NiSi [Pnma], Ca_Ni, chemical potentials bounded by the elemental phases or spontaneous vacancy formation, competing compounds not considered by PBEsol on r2SCAN geometries (remark: not checked against measurements) => defect formation energy of dissolved Ca, Ni-rich chemical potentials, bulk Ca reference 4.37 eV, defect formation energy of dissolved Ca, Si-rich chemical potentials, bulk Ca reference 3.19 eV
borosilicate glass with an atomic ratio B:Si = 4:15 (modeled as Si₃₀B₈O₇₂), one H2O molecule, deepest energy well in a single cell, centered 2.14 Å from the closest atom of the undisturbed matrix, with a closest contact of 1.79 Å between O and B by r2SCAN+rVV10 (remark: not checked against measurements; the glass is a bond-switching model) => incorporation energy relative to the isolated gas species (negative if bound) -0.55 eV, ZPE term in the dissolution energy 0.12 eV
TaSi₂ [P6₂22], Y_Si, chemical potentials bounded by the elemental phases or spontaneous vacancy formation, competing compounds not considered by PBEsol on r2SCAN geometries (remark: not checked against measurements) => defect formation energy of dissolved Y, Ta-rich chemical potentials, bulk Y reference 2.33 eV, defect formation energy of dissolved Y, Si-rich chemical potentials, bulk Y reference 3.21 eV
TaN [P-62m], B trapped at a vacancy of Ta, the lowest of the inequivalent Ta sites, B next to 2 N, including the vacancy's formation, B taken from B2H6 with release of H2, removed Ta referred to the pure element by RPBE on rescaled r2SCAN geometries (remark: not checked against measurements) => solution energy without ZPE correction 3.85 eV, ZPE-corrected solution energy (ZPE from r2SCAN) 3.53 eV
AuAl₂ [Fm3̄m], Re_Al by PBEsol on r2SCAN geometries (remark: not checked against measurements; a moment differs between the k-meshes) => solution energy of Re relative to bulk Re and bulk Al 3.41 eV
IrSi [Pnma], V_Si–Cl complex, Cl with 6 Ir and 2 Si neighbors, including Si vacancy formation, chemical potentials from gaseous Cl₂ for Cl and the pure element for Si by r2SCAN+rVV10 on rescaled r2SCAN geometries (remark: not checked against measurements) => solution energy without ZPE correction 3.64 eV, ZPE-corrected solution energy (ZPE from r2SCAN) 3.66 eV
PtAl₂ [Fm3̄m], Mn_Pt, chemical potentials bounded by the elemental phases or spontaneous vacancy formation, competing compounds not considered by RPBE on r2SCAN geometries (remark: not checked against measurements) => defect formation energy of dissolved Mn, Pt-rich chemical potentials, bulk Mn reference 3.12 eV, defect formation energy of dissolved Mn, Al-rich chemical potentials, bulk Mn reference 0.48 eV
CoSi₂ [Fm3̄m], V_Co–P complex, vacancy creation plus P insertion beside 8 Si, PH₃ dissociating to supply P and give off H₂, removed Co at the pure element's chemical potential by DFT-r2SCAN (remark: not checked against measurements) => solution energy without ZPE correction 1.45 eV, ZPE-corrected solution energy 1.26 eV